Simulation summary

Calculations on the (V_C + Ge_Si) complex in 4H-SiC (space group P6_3mc, hexagonal) (4H polytype, charge -1, spin 1/2, on the hexagonal site of C and the hexagonal site of Si, about C1 symmetry, nucleus: Si with 3 C at 1.88 to 1.91 Å, with the most spin) with DD-PBE0 on HSE06 geometries (remark: the isotropic part lacks core polarization) yield a ²⁹Si isotropic hf coupling (Axx + Ayy + Azz)/3 of -419 MHz and a b(²⁹Si) (A∥ = a + 2b) of -44.0 MHz.

With DD-PBE0 on HSE06 geometries, we obtain for the (O_i + C_Si) complex in alpha-quartz SiO2 (charge -1, spin 1/2, about C1 symmetry, nucleus: Si with 4 O at 1.58 to 1.63 Å, 3.59 Å from the atom with the most spin) (remark: this charge is never the stable one; the isotropic part lacks core polarization) a ²⁹Si isotropic hf coupling (Axx + Ayy + Azz)/3 of 1.21 MHz and a b(²⁹Si) (A∥ = a + 2b) of 0.29 MHz.